Simulation summary

We ran HSE06 ΔSCF on r2SCAN geometries on an O interstitial paired with an O interstitial (O_{i}–O_{i}) in InGaZnO4 (P2/m, monoclinic) (Ga and Zn ordered in rows, charge -2, on the O site with 2 Ga at 1.89 to 1.90 Å and 2 Zn at 1.99 to 2.34 Å, atom: O with 1 O at 1.50 Å, 1 Ga at 1.91 Å and 2 Zn at 2.08 to 2.23 Å, part of the defect) (remark: such values missed their lab check) and found that its O 1s core-level binding energy shift relative to the average over O sites in the perfect crystal is 0.93 eV.
We ran ωB97M-V//ωB97X-D3(BJ) on the gas-phase dissociation SnCl4(NCMe)⁻ (in loosely held pieces) → SnCl4⁻ + MeCN (NCMe: acetonitrile) (remark: not checked against measurements) and found that its 0 K dissociation energy is 0.46 eV.
We ran rev-vdW-DF2 on the bond-breaking step that turns adsorbed HfNCl2 into adsorbed HfNCl plus chlorine adatom on Hf/N-terminated HfN(100) (remark: the program warned about an electronic state) and found that its Hf-Cl bond length in the transition state (breaking bond) is 3.52 Å, its magnitude of the TS imaginary frequency with the slab atoms held fixed is 71 cm⁻¹, its Bader charge on the adsorbate in the transition state (net) is -1.42 e and its ZPVE correction to the forward barrier height is -0.02 eV.
We ran r2SCAN on an In atom (neighbours O at 2.07, 2.09, 2.13, 2.20 and 2.29 Å; H at 2.38 Å; nearest metal In at 2.92 Å; 2.38 Å from the defect) at interstitial H (charge 0; as H on metal; nearest metals Zn at 1.7 Å, In at 2.4 Å, Zn at 3.0 Å, In at 3.2 Å and Zn at 3.2 Å) in amorphous mixed oxide of indium, gallium and zinc in the atomic proportions 4:2:3 (remark: a learned potential made the glass; the structure isn't a minimum in HSE06; this form is never the stable one in HSE06) and found that its s-projected atomic spin population (PAW sphere) is -0.004 electrons, its p component of the local spin magnetization in the PAW sphere is 0.001 electrons and its spin-up minus spin-down d occupation in the atom's PAW sphere is 0.007 electrons.
We ran r2SCAN on cobalt-doped Hf0.5Zr0.5O2 in the polar Pca2_1 phase, Co on 3.12% of cation sites with compensating V_O on 1.56% of O sites (stress-free, one Zr16Hf15CoO63 SQS, monodomain, 1 = long axis, 3 = polarization direction with fluorite as the nonpolar reference) (remark: not checked against measurements) and found that its d33 is -1.4 pm/V, its d31 is -3.6 pm/V, its d32 is -2.6 pm/V, its d15 is -3.6 pm/V, its d24 is 7.8 pm/V and its d33,f with in-plane substrate clamping, along c is -3.23 pm/V.
We ran rev-vdW-DF2 on an adsorbate layer of CO on Si-terminated C54-type TiSi2(111) (lateral cell area: 1.36 nm²) and found that its work function at a coverage of 6.6 per nm² is 5.54 eV and its mean atoms-in-molecules (Bader) net charge per adsorbate at 6.6 per square nanometre is -0.41 e.
We ran ωB97M-V/C-PCM//B3LYP-D4 with no outer waters on [MoOF4(H2O)]⁻ + HF = [MoF5(OH)]⁻ + H2O (aqueous) (remark: not checked against measurements, and ωB97M-V/SMD's mean absolute error on binding constants is 8.1 log units) and found that its log_10 K (25 °C) is -9.7.
When the aqueous conversion of [Zn(C2H5O7P2)(H2O)4]⁻ (octahedral, singlet, ligand bound by 2 phosphoryl O, protonated at alcohol O and phosphoryl O) to [Zn(C2H5O7P2)(H2O)3]⁻ (trigonal bipyramidal, singlet, ligand bound by 2 phosphoryl O, protonated at alcohol O and phosphoryl O) (balanced by liquid water; ligand, in any protonation state: 1-hydroxyethane-1,1-diphosphonate) is calculated with r2SCAN-D4/SMD//B3LYP-D4 with no outer waters (remark: not checked against measurements), the ΔG° at 25 °C is 9.9 kJ/mol.
When an O atom (bonded to 4 Zn; 2.90 Å from the defect) at an O vacancy (charge +2; the missing O was bonded to 1 In and 3 Zn; nearest metals Zn at 2.4 Å, Zn at 2.4 Å, Zn at 2.4 Å, In at 2.6 Å and Zn at 3.1 Å) in amorphous In-Ga-Zn oxide (In:Ga:Zn = 1:1:4) is calculated with LAK on r2SCAN geometries (remark: such values missed their lab check; a learned potential made the glass; includes a lasting rearrangement of the glass), the ¹⁷O NMR quadrupolar coupling parameter C_Q is 3.67 MHz.
When tetrakis(dimethylamido)hafnium adsorbed on TiN(111), with a full layer of O in the places of the next N, and H on one O in three (0.93 nm² cell) is calculated with r2SCAN+rVV10 (remark: a lower, reacted state exists), the μ_cell(after adsorption) − μ_cell(before adsorption), positive for the positive end outward is 0.01 e Å, the work function change upon adsorption is -0.02 eV, the ΔZPE for adsorption is 0.02 eV and the entropy change on adsorption (harmonic approximation, 250 °C, 1 bar) is -199 J/(mol K).
We ran r2SCAN-D4//ωB97X-D3(BJ) on the gas-phase dissociation Ge(SiMe3)Cl3 → GeCl3 + SiMe3 (remark: not checked against measurements) and found that its bond strength (BDE, 0 K) is 3.18 eV.
We ran ωB97M-V//r2SCAN+rVV10 on RuCp2 adsorbed on Si(100)-(2×1), with one Cl on each dimer atom (coverage 0.85 × 10¹⁴ cm⁻², molecular state) (remark: not checked against measurements) and found that its ΔE_ads (negative means binding) is -0.61 eV.
When bilayer SnS2 stacked AbC AcB with one layer rotated in plane by 180° (sites labeled bottom to top, uppercase for anions and lowercase for cations) is calculated with LDA (remark: not checked against measurements), the interlayer separation measured between the facing planes of atoms is 2.772 Å, the potential step (top vacuum minus bottom vacuum) is 26.4 mV, the ω_shear (rigid layers) is 23.0 cm⁻¹, the rigid-layer compressional mode frequency is 34.5 cm⁻¹ and the difference in mean electrostatic potential at the atomic sites (upper layer minus lower) is 27.2 mV.
When the gas-phase dissociation AlMe2(CH2SiMe3)⁻ → AlMe2⁻ + CH2SiMe3 is calculated with ωB97M-V//ωB97X-D3(BJ) (remark: not checked against measurements; the ion is at best metastable), the 0 K dissociation energy is 2.72 eV.
We ran r2SCAN+rVV10 on calcium-doped Hf0.5Zr0.5O2 in the polar Pca2_1 phase, Ca on 3.12% of cation sites with compensating V_O on 1.56% of O sites ((111)-oriented film at -1% epitaxial strain, biaxial, one Zr16Hf15CaO63 special quasirandom structure, uniform switching in which polar layers become spacers and vice versa) and found that its average relative displacement of anions and cations on polarization reversal is 0.549 Å and its path-averaged effective charge of an anion is -1.97 e.
When a vacancy of N next to a vacancy of Si in Si2N2O (Cmc21) (charge 0, spin 1/2, about C1 symmetry, nucleus: O with 2 Si at 1.62 to 1.63 Å, 2.67 Å from the atom with the most spin) is calculated with HSE06, the integrated p spin density inside the atomic PAW sphere is 0.029 electrons.
When Sn replacing C (SnC) in zinc blende SiC is calculated with r2SCAN (remark: the spin is unsure), the unpaired electron number in the q = +1 state is 1, the unpaired electron number in the q = 0 state is 0.0 and the Sn site-projected magnetic moment inside the PAW augmentation sphere, defect charge +1 is 0.24 μ_B.
When a Ga atom (bonded to 5 O at 1.88 to 2.04 Å) (the higher in coupling of 2 such) in In-Ga-O in the amorphous phase (In:Ga at. ratio 1:1) (quenched, defect-free, sample ID 3) is calculated with r2SCAN with semicore states (remark: such values missed their lab check; a learned potential made the glass), the ⁷¹Ga QCC (C_Q) is 15.9 MHz.
We ran ωB97M-V//ωB97X-D3(BJ) on gaseous SnH3(SiMe3) (name: trihydrido(trimethylsilyl)tin) (remark: not checked against measurements) and found that its vertical IE is 9.14 eV and its adiabatic ionisation energy is 8.21 eV.
We ran r2SCAN+rVV10 on wurtzite AlN co-doped with Ca (16.7% of cation sites) and Si (16.7% of cation sites) (film orientation (0001), -1% biaxial strain, single quasi-random Al32Ca8Si8N48 supercell, mono-domain) (remark: not checked against measurements; functionals disagree widely) and found that its e33 is 0.83 C m⁻².
We ran transition-state theory on optB88-vdW//r2SCAN+rVV10 on the reaction thiophene → C4H4S* (with its ring open) on Mo (110), bare (1.12 nm² supercell, gas pressure 10 Pa) (remark: r2SCAN+rVV10 missed its lab check on sticking probabilities; the saddle may be that of another motion) and found that its log10 of the site-normalised net rate (s⁻¹) at 150 °C, parallel reactions not considered is 4.4, its log10 of the site-normalised net rate (s⁻¹) at 250 °C, parallel reactions not considered is 4.4, its log10 of the site-normalised net rate (s⁻¹) at 350 °C, parallel reactions not considered is 4.4 and its log10 of the site-normalised net rate (s⁻¹) at 450 °C, parallel reactions not considered is 4.3.
When polar orthorhombic (Pca21) Hf0.5Zr0.5O2 with Se on 3.12% of the anion sites (stress-free, Hf16Zr16O62Se2 SQS supercell, one configuration) is calculated with PBEsol (remark: not checked against measurements), the lattice constant a is 5.278 Å, the b is 5.082 Å and the lattice parameter c is 5.079 Å.
When O-for-N substitution at the (10-10) 180° domain wall of wurtzite-structure GaN (zigzag-type IDB*, defect charge state +1, defect coverage of one per 99 Å² of wall, planar wall displacement) is calculated with r2SCAN on r2SCAN+rVV10 geometries (remark: not checked against measurements), the DW migration barrier, defect-free, same wall area is 3.418 eV.
We ran r2SCAN+rVV10 on the reaction Hf(MeCp)2Me2 → Hf(MeCp)2Me* + Me* (Hf(MeCp)2Me2 = dimethylbis(methylcyclopentadienyl)hafnium) on amorphous TiO2 with 4.1 OH per nm² (1.46 nm² cell) (remark: this method missed its lab check on barriers; a lower path may exist; one patch of a glass that a learned potential made; the saddle may be that of another motion) and found that its ΔE‡ (from the adsorbed state) is 0.72 eV, its transition-state level, with the zero of energy at the separated reactants is -0.49 eV and its largest barrier from any local minimum along the path is 0.94 eV.